Computed values

formula & case & theory & remark & result \\
\hline
inward migration of S at the NbSi$_2$(10$\bar{1}$2) surface with Si termination & 1.0 S nm⁻², initial state: lowest-energy site ≤ 2.15 Å deep, final state: lowest-energy site 2.15–4.3 Å deep & BEEF-vdW on rescaled rev-vdW-DF2 geometries & not checked against measurements; a host atom moved far off its site; metastable, as a structure with a displaced host atom lies over 1 eV lower; the saddle leads to a state with a displaced host atom; not the effective barrier, as the route passes a lower minimum that would trap the atom & energy of the saddle point relative to the starting site, without zero-point energy 0.95 eV \\
the reaction AlH(CH3)2* → Al(CH3)2* + H* on Al-terminated Al3Ti(110) precovered with 10.0 Cl per nm² & 1.4 nm² cell & harmonic transition-state theory on RPBE//rev-vdW-DF2 & the surface itself rearranges; the layer rearranges into a lower form than its reference; an adsorbed state may be short-lived; the layer has a lower arrangement that the search missed; the barrier may be far too high, as the path may not begin at the reactant's lowest pose; the saddle has no imaginary mode on a rigid slab; may include a further rebuilding of the surface & log10 of the reverse reaction rate per site in s⁻¹ at unit coverages and 300 °C 3.0 \\
reaction Ru(EtCp)2* → Ru(cyclo[C(CHCH3)CHCHCHCH])(EtCp)* + H* on Al-terminated RuAl(100) precovered with 6.2 CH3 per nm² & 1.61 nm² surface supercell & r²SCAN+rVV10//rev-vdW-DF2 & the same calculation in rev-vdW-DF2 missed its lab check on clean surfaces' barriers; it binds differently on the clean surface & transition-state energy relative to that on the clean surface, both referenced to the gas phase 0.47 eV \\
clean InP(001)-2×4 with mixed dimers & reaction Bi(CH3)3(g) → Bi(CH3)2* + CH3* (dissociative adsorption; Bi(CH3)2 goes to the In atom and CH3 to the P atom) at the two atoms of one dimer (bare In and bare P), 2.77 nm² surface cell & r²SCAN+rVV10 & its k-points omit Γ, so the gap may be too wide & E$_{HOMO}$ − E$_{vac}$ of the slab before the reaction step -4.67 eV; E$_{LUMO}$ − E$_{vac}$ of the slab before reaction -3.30 eV \\